Simulation summary

According to HSE06, F on the O site (F_O) (site 2 of 2) in LaYCu₂O₄ in P-3m1, no. 164 (1 in 16) has a computed largest gap near EF of 2.347 eV, a computed energy separation between the highest filled and lowest empty states of 0.600 eV, a net spin magnetization integrated over the cell of 1 μB and a maximum spin magnetic moment on a single atom of 0.205 μB. At the HSE06 level, a neutral Te vacancy in CuAlSeTe in I212121 (32-atom cell) shows a computed largest gap near EF of 1.814 eV and a computed energy separation between the highest filled and lowest empty states of 1.814 eV. At the HISS level, Hg on the Li site (Hg_Li) in Na₂Li₂RuO₄ in C2/m, no. 12 (1 in 6) (remark: not the ground state; doubtful) shows a computed largest gap near EF of 1.485 eV. At the vdW-DF2 level, K₄CdCl₆ in R-3c, no. 167 shows a computed largest gap near EF of 4.097 eV and a computed energy separation between the highest filled and lowest empty states of 4.097 eV. According to PBEsol, vanadium on the Ti site in Cs₂TiF₆ in Fm-3m, no. 225 (1 in 4) (remark: doubtful: the run may have ended in a false, metastable or unconverged electronic or spin state) has a computed largest gap near EF of 3.925 eV and a computed energy separation between the highest filled and lowest empty states of 0.000 eV. According to r2SCANh, S on the O site (S_O) (next to 3 Lu) in Y₂LuScO₆ in P-6m2, no. 187 (1 in 18) has a computed largest gap near EF of 3.959 eV and a computed energy separation between the highest filled and lowest empty states of 3.959 eV. At the DD-r2SCANH level, Pb on the Li site (Pb_Li) (site 2 of 3) in Li₃NbO₄ in P2/c, no. 13 (1 in 12) shows a computed largest gap near EF of 3.194 eV, a computed energy separation between the highest filled and lowest empty states of 3.194 eV, a net spin magnetization integrated over the cell of 1 μB and a maximum spin magnetic moment on a single atom of 0.528 μB. According to PBEsol, K on the Sr site (K_Sr) in SrWO₄ in C2/c, no. 15 (1 in 4) (remark: doubtful: it relaxed to a cell whose proportions differ from the given one's by over 8%) has a computed largest gap near EF of 4.456 eV and a computed energy separation between the highest filled and lowest empty states of 0.000 eV. According to PBEsol, a neutral F self-interstitial (Fᵢ) in CsAgZrF₆ in P312, no. 149 (27-atom cell) has a computed largest gap near EF of 3.483 eV and a computed energy separation between the highest filled and lowest empty states of 0.175 eV. At the DD-r2SCANH level, Br on the O site (Br_O) (4-fold site) in Zr₃GeO₈ in Fmm2, no. 42 (1 in 16) shows a computed largest gap near EF of 3.251 eV, a computed energy separation between the highest filled and lowest empty states of 2.089 eV, a net spin magnetization integrated over the cell of 1 μB and a maximum spin magnetic moment on a single atom of 0.319 μB. At the HSE06 level, Te on the As site (Te_As) in BeGeAs₂ in I-42d, no. 122 (1 in 20) shows a computed largest gap near EF of 1.174 eV and a computed energy separation between the highest filled and lowest empty states of 0.000 eV. According to MN15, CsMg₂Zn₂As₃ in P-4m2, no. 115 has a computed largest gap near EF of 2.628 eV and a computed energy separation between the highest filled and lowest empty states of 2.628 eV. At the HSE06 level, Zn₂Si₃O₈ in C2/m, no. 12 shows a computed largest gap near EF of 4.964 eV and a computed energy separation between the highest filled and lowest empty states of 4.964 eV. According to HISS, CdZn₅S₅Se in Cm, no. 8 has a computed largest gap near EF of 2.950 eV and a computed energy separation between the highest filled and lowest empty states of 2.950 eV. According to DD-RSH-CAM, MgHOF in Pnma, no. 62 has a computed largest gap near EF of 10.14 eV and a computed energy separation between the highest filled and lowest empty states of 10.14 eV. At the r2SCAN level, Si on the Al site (Si_Al) (site 6 of 6) in ordered AlP₀.₅Sb₀.₅ in Cm, no. 8 (1 in 18) shows a computed largest gap near EF of 1.037 eV and a computed energy separation between the highest filled and lowest empty states of 0.000 eV.